tetragonal hafnium silicate (space group I4_1/amd, tetragonal), v_O–v_O pair, charge +2 / DFT (r2SCAN) (remark: such values missed their lab check, which had only other elements; the frozen core may make Hf's shifts 10 to 20% too large) / Hf 4f XPS binding energy shift from the pristine host (initial-state approximation, one atom 2.1 Å away from the defect center) 0.82 eV / initial-state contribution to the Hf 4f XPS binding-energy shift from the pristine crystal, averaged over 2 atoms 3.5 Å from the defect centre 0.83 eV